First-principles data

Q: What does r2SCAN+rVV10 give for Ba5 In4 S7 Te4 (Imm2, orthorhombic)?
A: The electron band mass is 0.25 mₑ.

Q: What does r2SCAN+rVV10 give for La6GaSb2 (P-62m)?
A: The net spin moment with SOC is 6.21 μB per formula unit.

Q: What does r2SCAN+U give for Cr1 O6 Sc1 Sr3 (R-3c, rhombohedral)?
A: The hole eff. mass (ab plane) is 16 mₑ and the effective hole mass along the crystallographic c axis is 9.6 mₑ.

Task: estimate the r²SCAN result for Sr2LuIrO6 (P21/c).
Answer: theoretical VBM-to-CBM gap of the insulating spin channel 3.45 eV